Relaxed structures from a DFT study of atomic Cl adsorbed on Si-terminated NbSi2(10-12) precovered with 3.9 N(CH3)2 per nm²

They can include metastable forms and reference structures, such as a clean host or a free molecule. Learned potentials proposed many of the starting structures, and made any amorphous part.

A slab (C12ClH36N6Nb27Si60), relaxed in rev-vdW-DF2 with the first 45 atoms held:
142
Lattice="14.3393 0 0 -4.658 10.7008 0 0 0 25" pbc="T T F"
Si 10.837 1.617 6
Si 6.56 2.243 6.037
Si -0.275 5.184 6
Si 9.787 5.81 6.037
Si 2.952 8.751 6
Si -1.325 9.377 6.037
Si 13.782 0.504 6.487
Si 2.67 4.071 6.487
Si 5.897 7.638 6.487
Nb 8.364 0.541 6.881
Si 4.105 1.081 6.863
Nb 11.592 4.108 6.881
Si 7.332 4.648 6.863
Nb 0.479 7.674 6.881
Si 10.559 8.215 6.863
Nb 0.284 2.986 7.313
Nb 3.511 6.553 7.313
Nb 6.738 10.12 7.313
Nb 1.702 0.082 7.744
Nb 4.929 3.648 7.744
Nb 8.156 7.215 7.744
Si 9.119 3.031 7.763
Si -1.993 6.598 7.763
Si 1.234 10.165 7.763
Si 12.238 1.901 8.138
Si 1.126 5.468 8.138
Si 4.353 9.035 8.138
Si 6.803 2.023 8.588
Si 2.526 2.649 8.626
Si 10.03 5.59 8.588
Si 5.753 6.216 8.626
Si -1.082 9.157 8.588
Si 8.981 9.783 8.626
Si 9.748 0.911 9.076
Si -1.364 4.478 9.076
Si 1.863 8.045 9.076
Nb 4.331 0.947 9.47
Si 0.071 1.487 9.451
Nb 7.558 4.514 9.47
Si 3.298 5.054 9.451
Nb 10.785 8.081 9.47
Si 6.525 8.621 9.451
Nb 10.589 3.393 9.901
Nb -0.523 6.96 9.901
Nb 2.704 10.526 9.901
Nb 12.002 0.502 10.304
Si 5.074 3.448 10.297
Nb 0.882 4.063 10.296
Nb 4.125 7.63 10.315
Si -2.81 10.554 10.297
Si 8.32 6.999 10.36
Si 8.232 2.278 10.703
Si 11.46 5.839 10.714
Si 0.342 9.415 10.704
Si 6.068 6.024 11.083
Si 1.705 6.598 11.131
Si 12.833 3.061 11.198
Si 9.178 9.598 11.202
Si 4.958 10.172 11.186
Si 2.693 2.478 11.276
Si 5.754 1.305 11.72
Si 8.954 4.914 11.738
Si -2.149 8.426 11.698
Nb 0.318 1.389 12.016
Nb 3.584 4.985 12.017
Nb 6.757 8.478 12.065
Si 10.377 1.898 12.17
Si -0.703 5.455 12.212
Si 2.459 9.05 12.163
Nb 3.341 0.219 12.332
Nb 6.547 3.736 12.361
Nb 9.845 7.409 12.403
Si 12.123 0.357 12.906
Nb 7.986 0.783 12.876
Si 1.158 3.886 12.925
Nb 11.209 4.382 12.901
Si 4.303 7.53 12.93
Nb 0.064 7.987 12.888
Si -3.613 9.846 13.084
Si 4.145 2.689 13.256
Si 6.022 5.926 13.434
Si 8.803 3.185 13.528
Si 1.956 6.388 13.523
Si -2.289 6.753 13.628
Si 0.907 10.385 13.591
Si 12.979 2.536 13.838
Si 5.124 9.749 13.852
Cl 8.15 7.956 14.177
N 9.809 3.94 14.846
N 6.717 0.293 14.889
H 8.76 5.773 14.878
N -1.168 7.522 14.879
N 3.772 2.812 14.968
H 2.975 0.869 15.099
H -2.189 9.372 15.096
H 6.197 2.337 15.177
H -0.233 5.647 15.224
H 2.594 8.95 15.199
H 8.888 10.679 15.243
H 10.636 2.054 15.309
H 4.53 4.758 15.254
N 13.413 2.071 15.492
H 4.594 7.381 15.497
N 5.486 9.297 15.527
C 9.239 5.082 15.572
C 2.994 1.812 15.666
C -1.674 8.626 15.714
C 6.472 1.457 15.761
H 1.949 2.151 15.789
C 10.246 2.934 15.827
C 3.887 4.022 15.757
C -0.547 6.535 15.786
C 2.411 9.864 15.779
H 11.211 0.364 15.916
C 13.857 0.765 15.945
H 2.894 4.493 15.929
H 0.615 0.697 16.059
H 10.038 5.62 16.112
H -1.241 4.023 16.18
C 5.169 8.039 16.166
H -0.828 9.117 16.226
H 7.4 1.675 16.317
H 8.482 4.737 16.304
H 0.341 6.981 16.265
H 3.32 10.116 16.345
C 6.135 10.203 16.448
H 5.673 1.237 16.495
H 9.4 2.628 16.472
C -0.754 3.095 16.503
H 11.033 3.356 16.468
H 6.088 7.501 16.479
H -2.383 8.247 16.475
H 1.585 9.673 16.491
H -1.265 6.236 16.574
H 3.411 1.614 16.674
H 0.315 3.323 16.7
H 4.328 3.793 16.747
H 13.409 0.539 16.931
H 6.972 9.69 16.96
H 4.552 8.199 17.076
H 5.444 10.574 17.237
H -1.204 2.778 17.465

A slab (C12ClH36N6Nb27Si60), relaxed in rev-vdW-DF2 with the first 45 atoms held:
142
Lattice="14.3393 0 0 -4.658 10.7008 0 0 0 25" pbc="T T F"
Si 10.837 1.617 6
Si 6.56 2.243 6.037
Si -0.275 5.184 6
Si 9.787 5.81 6.037
Si 2.952 8.751 6
Si -1.325 9.377 6.037
Si 13.782 0.504 6.487
Si 2.67 4.071 6.487
Si 5.897 7.638 6.487
Nb 8.364 0.541 6.881
Si 4.105 1.081 6.863
Nb 11.592 4.108 6.881
Si 7.332 4.648 6.863
Nb 0.479 7.674 6.881
Si 10.559 8.215 6.863
Nb 0.284 2.986 7.313
Nb 3.511 6.553 7.313
Nb 6.738 10.12 7.313
Nb 1.702 0.082 7.744
Nb 4.929 3.648 7.744
Nb 8.156 7.215 7.744
Si 9.119 3.031 7.763
Si -1.993 6.598 7.763
Si 1.234 10.165 7.763
Si 12.238 1.901 8.138
Si 1.126 5.468 8.138
Si 4.353 9.035 8.138
Si 6.803 2.023 8.588
Si 2.526 2.649 8.626
Si 10.03 5.59 8.588
Si 5.753 6.216 8.626
Si -1.082 9.157 8.588
Si 8.981 9.783 8.626
Si 9.748 0.911 9.076
Si -1.364 4.478 9.076
Si 1.863 8.045 9.076
Nb 4.331 0.947 9.47
Si 0.071 1.487 9.451
Nb 7.558 4.514 9.47
Si 3.298 5.054 9.451
Nb 10.785 8.081 9.47
Si 6.525 8.621 9.451
Nb 10.589 3.393 9.901
Nb -0.523 6.96 9.901
Nb 2.704 10.526 9.901
Nb 12.009 0.506 10.295
Si 5.078 3.423 10.296
Nb 0.89 4.073 10.292
Si 8.321 7.01 10.324
Nb 4.119 7.631 10.293
Si -2.79 10.57 10.314
Si 8.227 2.287 10.704
Si 11.448 5.851 10.722
Si 0.34 9.415 10.724
Si 4.934 10.19 11.126
Si 2.705 2.441 11.229
Si 12.815 3.07 11.189
Si 1.738 6.629 11.19
Si 9.138 9.558 11.226
Si 5.926 6.034 11.275
Si 5.717 1.321 11.714
Si 8.979 4.896 11.735
Si -2.13 8.426 11.762
Nb 0.29 1.412 12.009
Nb 3.55 4.936 12.009
Nb 6.756 8.542 11.973
Si 10.419 1.881 12.194
Si -0.69 5.44 12.173
Si 2.546 9.02 12.193
Nb 6.558 3.778 12.343
Nb 3.365 0.219 12.389
Nb 9.796 7.359 12.427
Si 12.258 0.374 12.909
Nb 7.95 0.846 12.875
Si 1.128 3.896 12.875
Nb 11.225 4.368 12.908
Si 4.354 7.431 12.922
Nb 0.131 7.922 12.889
Si -3.649 9.904 13.035
Si 4.159 2.659 13.146
Si 7.338 6.314 13.27
Si 8.808 3.225 13.539
Si 5.155 9.905 13.502
Si -2.224 6.739 13.574
Si 0.96 10.309 13.581
Si 1.898 6.106 13.842
Si -1.118 2.849 13.876
Cl 9.764 8.703 14.742
N 6.703 0.379 14.862
N 9.916 3.784 14.887
N -1.174 7.511 14.875
N 6.867 6.31 14.964
H -1.855 9.531 15.012
H 0.758 1.01 15.059
H 10.581 1.764 15.135
H 5.649 2.208 15.091
H 6.49 4.247 15.081
H 2.289 3.514 15.2
H 9.303 5.795 15.205
H 2.981 9.207 15.19
H -0.473 5.556 15.33
H 7.221 8.368 15.253
N -0.649 2.503 15.539
H 5.087 5.272 15.482
N 2.334 5.608 15.485
C 6.187 5.187 15.574
C 6.176 1.466 15.703
C 10.195 2.599 15.736
C 6.709 7.528 15.738
C -1.506 8.717 15.658
C 9.613 4.918 15.779
C -0.755 6.483 15.845
H 5.638 7.806 15.847
C 2.661 10.085 15.763
C 0.242 1.428 15.935
C 2.523 4.259 15.974
H 7.008 1.966 16.228
H 9.271 2.27 16.248
H 2.278 7.586 16.178
H -0.59 9.063 16.169
H 3.564 4.079 16.314
H 3.545 10.525 16.256
H 14.03 0.607 16.437
H 12.545 4.052 16.375
H 10.519 5.176 16.354
H 0.107 6.847 16.422
H -2.277 8.495 16.418
H 5.467 1.069 16.456
H 10.928 2.858 16.505
H 8.812 4.654 16.495
C 2.596 6.593 16.514
H 1.937 9.773 16.541
H 1.012 1.798 16.638
H 6.446 5.107 16.649
H -1.581 6.271 16.551
C -1.083 3.277 16.683
H 1.861 4.07 16.843
H 3.673 6.644 16.776
H 7.13 7.395 16.755
H -0.225 3.776 17.176
H 12.777 2.635 17.449
H 2.046 6.351 17.447

A slab (C12ClH36N6Nb27Si60), relaxed in rev-vdW-DF2 with the first 45 atoms held:
142
Lattice="14.3393 0 0 -4.658 10.7008 0 0 0 25" pbc="T T F"
Si 10.837 1.617 6
Si 6.56 2.243 6.037
Si -0.275 5.184 6
Si 9.787 5.81 6.037
Si 2.952 8.751 6
Si -1.325 9.377 6.037
Si 13.782 0.504 6.487
Si 2.67 4.071 6.487
Si 5.897 7.638 6.487
Nb 8.364 0.541 6.881
Si 4.105 1.081 6.863
Nb 11.592 4.108 6.881
Si 7.332 4.648 6.863
Nb 0.479 7.674 6.881
Si 10.559 8.215 6.863
Nb 0.284 2.986 7.313
Nb 3.511 6.553 7.313
Nb 6.738 10.12 7.313
Nb 1.702 0.082 7.744
Nb 4.929 3.648 7.744
Nb 8.156 7.215 7.744
Si 9.119 3.031 7.763
Si -1.993 6.598 7.763
Si 1.234 10.165 7.763
Si 12.238 1.901 8.138
Si 1.126 5.468 8.138
Si 4.353 9.035 8.138
Si 6.803 2.023 8.588
Si 2.526 2.649 8.626
Si 10.03 5.59 8.588
Si 5.753 6.216 8.626
Si -1.082 9.157 8.588
Si 8.981 9.783 8.626
Si 9.748 0.911 9.076
Si -1.364 4.478 9.076
Si 1.863 8.045 9.076
Nb 4.331 0.947 9.47
Si 0.071 1.487 9.451
Nb 7.558 4.514 9.47
Si 3.298 5.054 9.451
Nb 10.785 8.081 9.47
Si 6.525 8.621 9.451
Nb 10.589 3.393 9.901
Nb -0.523 6.96 9.901
Nb 2.704 10.526 9.901
Nb 12.003 0.505 10.295
Si 5.077 3.45 10.3
Nb 0.882 4.063 10.294
Nb 4.127 7.63 10.324
Si -2.811 10.555 10.296
Si 8.319 6.995 10.361
Si 8.235 2.275 10.708
Si 11.46 5.838 10.71
Si 0.343 9.415 10.702
Si 6.067 6.023 11.09
Si 1.706 6.599 11.131
Si 12.834 3.061 11.194
Si 9.179 9.601 11.194
Si 4.956 10.175 11.187
Si 2.694 2.477 11.273
Si 5.756 1.304 11.721
Si 8.95 4.906 11.743
Si -2.15 8.427 11.694
Nb 0.318 1.391 12.012
Nb 3.583 4.982 12.016
Nb 6.755 8.492 12.079
Si 10.38 1.902 12.174
Si -0.702 5.454 12.207
Si 2.472 9.041 12.167
Nb 3.341 0.217 12.325
Nb 6.553 3.729 12.366
Nb 9.844 7.412 12.394
Si 12.137 0.366 12.883
Nb 7.987 0.778 12.888
Si 1.161 3.886 12.921
Nb 11.208 4.392 12.892
Nb 0.058 7.984 12.882
Si 4.305 7.535 12.966
Si -3.613 9.85 13.077
Si 4.143 2.688 13.249
Si 5.988 5.901 13.443
Si 1.959 6.396 13.523
Si 8.822 3.165 13.566
Si -2.292 6.753 13.617
Si 0.908 10.373 13.569
Si 12.977 2.525 13.838
Si 5.15 9.797 13.865
Cl 8.173 8.02 14.164
H 8.582 5.741 14.723
N 9.817 4.032 14.835
N 6.694 0.236 14.9
N -1.179 7.513 14.877
N 3.745 2.766 14.959
H 3.136 0.758 15.091
H -2.227 9.346 15.103
H 6.18 2.276 15.214
H -0.235 5.642 15.206
H 2.576 8.883 15.167
H 8.689 10.616 15.209
H 4.41 4.741 15.279
N 13.408 2.011 15.479
H 10.871 2.316 15.507
C 9.155 5.183 15.464
H 5.72 7.397 15.5
C 2.982 1.72 15.607
H 1.898 1.938 15.579
N 5.456 9.49 15.575
C -1.704 8.603 15.718
C 6.446 1.386 15.789
C 3.782 3.976 15.757
C -0.561 6.519 15.777
C 2.308 9.763 15.766
C 13.711 0.664 15.926
C 10.366 3.197 15.911
H 2.766 4.407 15.895
H 9.909 5.855 15.911
H 0.458 0.495 16.07
H 9.63 0.764 16.057
H -1.014 3.985 16.175
C 5.697 8.221 16.227
H -0.87 9.102 16.241
H 8.46 4.842 16.256
H 0.32 6.964 16.271
H 7.367 1.595 16.36
H 1.409 9.523 16.367
H 5.636 1.162 16.509
C -0.677 2.998 16.51
H 11.098 3.789 16.484
H -2.412 8.209 16.472
H 3.129 9.991 16.454
C 5.447 10.59 16.517
H 9.562 2.885 16.606
H -1.285 6.204 16.554
H 3.29 1.605 16.665
H 11.125 0.172 16.841
H 0.401 3.072 16.763
H 4.197 3.759 16.76
H 6.661 8.216 16.774
H 13.22 0.47 16.899
H 4.892 8.003 16.961
H 13.123 2.743 17.444
H 4.879 10.327 17.432

A slab (C12ClH36N6Nb27Si60), relaxed in rev-vdW-DF2 with the first 45 atoms held:
142
Lattice="14.3393 0 0 -4.658 10.7008 0 0 0 25" pbc="T T F"
Si 10.837 1.617 6
Si 6.56 2.243 6.037
Si -0.275 5.184 6
Si 9.787 5.81 6.037
Si 2.952 8.751 6
Si -1.325 9.377 6.037
Si 13.782 0.504 6.487
Si 2.67 4.071 6.487
Si 5.897 7.638 6.487
Nb 8.364 0.541 6.881
Si 4.105 1.081 6.863
Nb 11.592 4.108 6.881
Si 7.332 4.648 6.863
Nb 0.479 7.674 6.881
Si 10.559 8.215 6.863
Nb 0.284 2.986 7.313
Nb 3.511 6.553 7.313
Nb 6.738 10.12 7.313
Nb 1.702 0.082 7.744
Nb 4.929 3.648 7.744
Nb 8.156 7.215 7.744
Si 9.119 3.031 7.763
Si -1.993 6.598 7.763
Si 1.234 10.165 7.763
Si 12.238 1.901 8.138
Si 1.126 5.468 8.138
Si 4.353 9.035 8.138
Si 6.803 2.023 8.588
Si 2.526 2.649 8.626
Si 10.03 5.59 8.588
Si 5.753 6.216 8.626
Si -1.082 9.157 8.588
Si 8.981 9.783 8.626
Si 9.748 0.911 9.076
Si -1.364 4.478 9.076
Si 1.863 8.045 9.076
Nb 4.331 0.947 9.47
Si 0.071 1.487 9.451
Nb 7.558 4.514 9.47
Si 3.298 5.054 9.451
Nb 10.785 8.081 9.47
Si 6.525 8.621 9.451
Nb 10.589 3.393 9.901
Nb -0.523 6.96 9.901
Nb 2.704 10.526 9.901
Nb 12.004 0.509 10.308
Si 5.067 3.422 10.303
Nb 0.888 4.08 10.305
Nb 4.122 7.632 10.316
Si -2.8 10.553 10.305
Si 8.305 6.996 10.354
Si 8.229 2.286 10.701
Si 11.462 5.839 10.711
Si 0.339 9.416 10.726
Si 6.048 6.019 11.106
Si 2.692 2.446 11.203
Si 12.826 3.074 11.187
Si 1.72 6.642 11.217
Si 9.158 9.587 11.176
Si 4.961 10.168 11.189
Si 5.735 1.302 11.704
Si 8.945 4.905 11.735
Si -2.116 8.425 11.695
Nb 0.299 1.396 12.023
Nb 3.559 4.957 12.041
Nb 6.744 8.462 12.06
Si 10.379 1.902 12.168
Si -0.715 5.465 12.221
Si 2.461 9.053 12.193
Nb 3.339 0.231 12.368
Nb 6.53 3.735 12.38
Nb 9.839 7.406 12.379
Si 12.212 0.464 12.914
Nb 7.982 0.818 12.855
Si 1.156 3.952 12.9
Nb 11.21 4.394 12.905
Si 4.255 7.523 12.945
Nb 0.095 7.957 12.914
Si -3.643 9.827 13.038
Si 4.122 2.612 13.117
Si 8.803 3.181 13.532
Si 5.974 5.94 13.462
Si -2.314 6.798 13.601
Si 0.931 10.358 13.61
Si 5.453 10.131 13.849
Si -1.125 2.859 13.859
Si 2.004 6.303 13.874
Cl 8.139 7.892 14.147
N 6.693 0.449 14.853
N 9.829 3.881 14.863
N -1.26 7.573 14.883
H 5.828 2.391 15.01
H 8.824 5.739 14.969
H -2.066 9.545 14.977
H 0.263 0.574 15.126
H 2.926 3.79 15.159
H 2.863 9.247 15.244
H 10.696 1.984 15.255
H -0.423 5.683 15.362
N -0.683 2.417 15.514
N 2.384 5.797 15.534
N 5.872 9.705 15.524
C 9.275 5.002 15.637
H 4.635 8.003 15.563
C -1.737 8.741 15.647
H 12.064 0.451 15.711
C 6.228 1.596 15.652
C 0.301 1.402 15.847
H 1.338 1.801 15.836
C 10.228 2.811 15.8
C 2.594 10.159 15.79
C 3.001 4.551 15.947
C -0.855 6.554 15.867
H 7.08 2.01 16.218
H 4.076 4.683 16.191
H 10.079 5.491 16.214
C 5.378 8.52 16.187
H 9.348 2.424 16.348
H 8.499 4.643 16.342
H 1.879 7.674 16.34
H -2.574 8.461 16.315
H -0.905 9.132 16.26
C 6.957 10.317 16.267
H 3.501 10.568 16.264
H 5.442 1.286 16.368
H -1.617 4.098 16.354
H 6.203 7.803 16.388
H 10.939 3.207 16.535
H -1.729 6.237 16.469
H 7.759 9.58 16.476
C -0.886 3.329 16.624
C 2.33 6.724 16.648
H -0.11 6.98 16.55
H 1.855 9.909 16.576
H 0.098 0.995 16.855
H 0.056 3.84 16.913
H 2.497 4.158 16.853
H 3.339 6.932 17.053
H 11.259 0.01 17.242
H 4.902 8.761 17.16
H 13.084 2.785 17.515
H 1.734 6.303 17.482

A slab (C12H36N6Nb27Si60), relaxed in rev-vdW-DF2 with the first 45 atoms held:
141
Lattice="14.3393 0 0 -4.658 10.7008 0 0 0 25" pbc="T T F"
Si 10.837 1.617 6
Si 6.56 2.243 6.037
Si -0.275 5.184 6
Si 9.787 5.81 6.037
Si 2.952 8.751 6
Si -1.325 9.377 6.037
Si 13.782 0.504 6.487
Si 2.67 4.071 6.487
Si 5.897 7.638 6.487
Nb 8.364 0.541 6.881
Si 4.105 1.081 6.863
Nb 11.592 4.108 6.881
Si 7.332 4.648 6.863
Nb 0.479 7.674 6.881
Si 10.559 8.215 6.863
Nb 0.284 2.986 7.313
Nb 3.511 6.553 7.313
Nb 6.738 10.12 7.313
Nb 1.702 0.082 7.744
Nb 4.929 3.648 7.744
Nb 8.156 7.215 7.744
Si 9.119 3.031 7.763
Si -1.993 6.598 7.763
Si 1.234 10.165 7.763
Si 12.238 1.901 8.138
Si 1.126 5.468 8.138
Si 4.353 9.035 8.138
Si 6.803 2.023 8.588
Si 2.526 2.649 8.626
Si 10.03 5.59 8.588
Si 5.753 6.216 8.626
Si -1.082 9.157 8.588
Si 8.981 9.783 8.626
Si 9.748 0.911 9.076
Si -1.364 4.478 9.076
Si 1.863 8.045 9.076
Nb 4.331 0.947 9.47
Si 0.071 1.487 9.451
Nb 7.558 4.514 9.47
Si 3.298 5.054 9.451
Nb 10.785 8.081 9.47
Si 6.525 8.621 9.451
Nb 10.589 3.393 9.901
Nb -0.523 6.96 9.901
Nb 2.704 10.526 9.901
Nb 12.002 0.504 10.307
Si 5.091 3.447 10.306
Nb 0.889 4.062 10.298
Si 8.311 6.992 10.312
Nb 4.118 7.635 10.292
Si -2.811 10.556 10.302
Si 8.223 2.284 10.722
Si 11.441 5.852 10.732
Si 0.342 9.42 10.711
Si 1.706 6.609 11.13
Si 12.837 3.061 11.204
Si 5.957 6.019 11.21
Si 9.161 9.578 11.232
Si 4.947 10.194 11.196
Si 2.701 2.475 11.303
Si 5.754 1.323 11.747
Si 8.962 4.907 11.739
Si -2.172 8.453 11.722
Nb 0.321 1.381 12.011
Nb 3.557 4.98 11.977
Nb 6.774 8.507 12.01
Si 10.394 1.882 12.198
Si -0.703 5.456 12.203
Si 2.51 9.026 12.176
Nb 3.33 0.214 12.354
Nb 6.574 3.799 12.365
Nb 9.787 7.363 12.397
Si 12.197 0.286 12.911
Nb 7.994 0.786 12.897
Si 1.111 3.855 12.934
Nb 11.215 4.367 12.901
Si 4.343 7.465 12.873
Nb 0.069 7.978 12.881
Si -3.727 9.805 13.146
Si 7.34 6.223 13.176
Si 4.182 2.751 13.262
Si 1.904 6.287 13.511
Si 8.803 3.225 13.559
Si -2.292 6.754 13.605
Si 0.918 10.364 13.586
Si 12.941 2.503 13.83
Si 5.114 9.659 13.819
N 6.738 0.246 14.892
N 9.851 3.945 14.881
N -1.177 7.54 14.859
N 3.818 2.866 14.973
H 9.13 5.946 15.015
H 2.812 1.026 15.107
H -2.147 9.422 15.055
H 6.195 2.277 15.205
H 4.775 4.729 15.18
H -0.275 5.655 15.229
H 5.162 7.092 15.242
H 2.632 8.9 15.166
H 13.572 0.009 15.295
H 10.504 1.979 15.286
N 5.594 9.146 15.447
N 13.378 2.101 15.497
C 2.982 1.94 15.698
C 4.097 4.067 15.738
C 9.424 5.115 15.667
C -1.664 8.662 15.681
C 6.472 1.392 15.78
C 10.214 2.881 15.834
C -0.575 6.554 15.779
C 2.452 9.806 15.76
H 11.106 0.307 15.914
H 1.992 2.387 15.91
C 13.842 0.817 15.989
H 3.166 4.634 15.959
C 5.421 7.829 16.017
H 0.598 0.785 16.134
H -1.323 4.062 16.129
H -0.811 9.131 16.201
H 8.572 4.859 16.326
H 10.269 5.454 16.292
H 0.319 6.991 16.256
H 3.365 10.055 16.321
H 7.39 1.611 16.352
H -2.395 8.309 16.434
C 6.108 10.093 16.413
H 5.665 1.154 16.5
H 9.355 2.639 16.49
C -0.797 3.162 16.47
H 11.05 3.207 16.467
H 6.356 7.49 16.508
H 1.638 9.599 16.482
H 0.269 3.432 16.63
H -1.301 6.274 16.569
H 3.438 1.655 16.668
H 4.57 3.807 16.706
H 4.614 7.81 16.781
H 6.976 9.658 16.942
H 13.372 0.6 16.967
H 5.359 10.372 17.186
H -1.21 2.861 17.453
